First-principles data

Compound & Symmetry & Theory & Remark & Result & expt. \\
\hline
Zr3Sn & P6_3/mmc & PBEsol+SOC & - & calculated band-gap energy 0.00 eV & Zr3Sn (A15, Pm-3n): band gap = 0 eV (a metal, no gap) \\
Ga4As3F3 & Cm & PBEsol & doubtful: the cells may differ in a second way, such as a distortion that only some of them made, so their differences needn't come from the stated change & harmonic mean of the directional hole effective masses 0.134 m0 & - \\
Pt4Cu3AgAs8 & P-3m1 & MACE-MPA-0 (machine-learned potential) & - & elastic modulus C44 19.53 GPa; VRH Poisson's ratio 0.385; polycrystalline longitudinal sound velocity 3.706 km s⁻¹; shear sound speed (polycrystalline) 1.601 km s⁻¹; Debye temperature Θ_D from the average sound velocity 204.7 K & - \\
Ti8C2N3 & C2/m & SCAN & - & average DOS within approximately ±0.4 eV of the Fermi level 0.505 states/eV per atom & - \\